DFT results

Crystal & Case & Theory & Remark & Result \\
\hline
interstitial H near the interface of amorphous ZrO2 on amorphous Al2O3 & 0.6 Å into the amorphous Al2O3 from interface 1, bonded to 1 O at charge +1, bonded to 2 Zr at charge -1 & DFT-HSE06 & one site in one model; this method missed its lab check & +1/-1 CTL referenced to the VBM of amorphous ZrO2 3.76 eV; Ec − E(+1/-1), amorphous ZrO2 1.30 eV; +1/-1 CTL referenced to the VBM of amorphous Al2O3 3.79 eV; Ec − E(+1/-1), amorphous Al2O3 1.65 eV \\
hydrogen interstitial close to the amorphous ZrO2/amorphous SiO2 interface & distance to interface 1 = 4.6 Å, in a-ZrO2, CN(O) = 1 at q = +1, CN(Zr) = 3 at q = -1 & HISS & one site in one model; one charge is only metastable; the glass itself may hold the carrier; the H stays a proton, with its electrons on the stack's own atoms; the same calculation in HSE06 missed its lab check & +1/0 CTL referenced to the VBM of amorphous ZrO2 6.03 eV \\